Calculated properties

When the $\mathrm{V_{Ga}}^{×}$ defect (next to 3 As and 1 Sb) in In$_{4}$Ga$_{3}$As$_{6}$Sb (No. 160) (42-atom cell, from the pure elements) is calculated with HSE06 (remark: doubtful: it includes the strain energy of another functional's geometry), the E$_{form}$ is 3.77 eV.
We ran HSE06 on a neutral Si vacancy (site 2 of 4) in NbW3Si8 (P4/mmm) (48-atom cell, from the pure elements) (remark: doubtful: it includes the strain energy of another functional's geometry) and found that its E$_{form}$ is 3.23 eV.
We ran vdW-DF2 on the $\mathrm{V_{Li}}^{×}$ defect (site 2 of 2) in NaLi$_{2}$InF$_{6}$ (No. 146) (40-atom cell, from the pure elements) (remark: doubtful: it includes the strain energy of another functional's geometry) and found that its E$_{form}$ is 7.39 eV.
When the $\mathrm{V_{Zr}}^{×}$ defect in ZrSHCl (No. 160) (28-atom cell, from the pure elements) is calculated with HSE06+D3(BJ) (remark: doubtful: it includes the strain energy of another functional's geometry), the E$_{form}$ is 6.81 eV.
We ran HSE06 on the $\mathrm{Ag_{Pd}}^{×}$ defect in SrPdAg$_{4}$ (No. 216) (24-atom cell, from the pure elements) (remark: doubtful: it includes the strain energy of another functional's geometry) and found that its E$_{form}$ is 0.26 eV.
When the $\mathrm{H_{i}}^{×}$ defect in In$_{4}$GaN$_{5}$ (No. 44) (30-atom cell, from the pure elements) is calculated with PBEsol, the E$_{form}$ is 0.47 eV.
When the $\mathrm{V_{Hf}}^{×}$ defect (next to 2 S and 4 Se) in HfZrS$_{2}$Se$_{2}$ (No. 10) (24-atom cell, from the pure elements) is calculated with r2SCAN+D3(BJ), the E$_{form}$ is 7.86 eV.
When the $\mathrm{V_{Pt}}^{×}$ defect (next to 1 Ni, 8 Pt and 3 Zn) in Pt$_{6}$NiZn$_{2}$ (No. 69) (27-atom cell, from the pure elements) is calculated with MACE-MPA-0 (machine-learned potential), the E$_{form}$ is 1.23 eV.
When the $\mathrm{Ba_{i}}^{×}$ defect in BaAu$_{2}$O$_{2}$ (No. 141) (30-atom cell, from the pure elements) is calculated with r2SCAN+D3(BJ), the E$_{form}$ is 0.08 eV.
We ran PBEsol on the $\mathrm{Ga_{Ir}}^{×}$ defect in Y$_{2}$Ir$_{3}$Ga (No. 166) (24-atom cell, from the pure elements) and found that its E$_{form}$ is 0.23 eV.
We ran r2SCAN on a neutral W vacancy (next to 8 W) in TaW5Mo2 (I4/mmm) (32-atom cell, from the pure elements) and found that its E$_{form}$ is 4.45 eV.
We ran PBEsol+D3(BJ) on the $\mathrm{S_{i}}^{×}$ defect in Hg$_{4}$S$_{2}$SeTe (No. 25) (32-atom cell, from the pure elements) (remark: doubtful: it includes the strain energy of another functional's geometry) and found that its E$_{form}$ is 0.69 eV.
We ran HSE06 on a neutral Cu vacancy in CaRhCu4 (F-43m) (24-atom cell, from the pure elements) (remark: doubtful: it includes the strain energy of another functional's geometry) and found that its E$_{form}$ is 0.80 eV.
We ran LDA on the $\mathrm{V_{Te}}^{×}$ defect (site 1 of 4) in Sn$_{2}$Ge$_{3}$SeTe$_{4}$ (No. 8) (30-atom cell, from the pure elements) and found that its E$_{form}$ is 2.63 eV.
When a neutral Pd-on-P antisite in ScPdP (Pnma) (24-atom cell, from the pure elements) is calculated with BEEF-vdW (remark: doubtful: it includes the strain energy of another functional's geometry), the E$_{form}$ is 2.44 eV.
We ran PBEsol+D3(BJ) on the $\mathrm{V_{Sb}}^{×}$ defect (next to 4 Ga) in Ga$_{4}$AlSb$_{5}$ (No. 82) (30-atom cell, from the pure elements) (remark: doubtful: it includes the strain energy of another functional's geometry) and found that its E$_{form}$ is 3.29 eV.
We ran r2SCAN on the $\mathrm{V_{I}}^{×}$ defect (site 2 of 2) in LaBrI$_{2}$ (No. 11) (32-atom cell, from the pure elements) and found that its E$_{form}$ is 3.11 eV.
When a neutral S vacancy (site 1 of 4) in TlCr5S8 (C2/m) (28-atom cell, from the pure elements) is calculated with HSE06 (remark: not the ground state; doubtful: it includes the strain energy of another functional's geometry), the E$_{form}$ is 2.97 eV.
When the $\mathrm{V_{Sb}}^{×}$ defect (site 3 of 3) in GaAl$_{3}$AsSb$_{3}$ (No. 156) (32-atom cell, from the pure elements) is calculated with N12, the E$_{form}$ is 3.22 eV.
We ran r2SCAN+SOC on the $\mathrm{Y_{Zn}}^{×}$ defect in Y$_{4}$AgZn (No. 123) (24-atom cell, from the pure elements) (remark: doubtful: it includes the strain energy of another functional's geometry) and found that its E$_{form}$ is 1.92 eV.
We ran MS2 on a neutral Cl vacancy in a sheet of AlOCl (24-atom cell, from the pure elements) (remark: doubtful: it includes the strain energy of another functional's geometry) and found that its E$_{form}$ is 3.70 eV.
We ran SevenNet-l3i5 (machine-learned potential) on the $\mathrm{V_{Sn}}^{×}$ defect in a sheet of Sn$_{2}$HfF$_{8}$ (33-atom cell, from the pure elements) and found that its E$_{form}$ is 3.38 eV.
When the $\mathrm{V_{Y}}^{×}$ defect in Y$_{3}$AlO$_{6}$ (No. 148) (40-atom cell, from the pure elements) is calculated with MACE-MPA-0+D3(BJ) (machine-learned potential), the E$_{form}$ is 12.46 eV.
When the $\mathrm{V_{Ni}}^{×}$ defect (next to 8 Al and 4 Ni) in TiPtNi$_{3}$Al$_{5}$ (No. 1) (30-atom cell, from the pure elements) is calculated with PBEsol, the E$_{form}$ is 1.30 eV.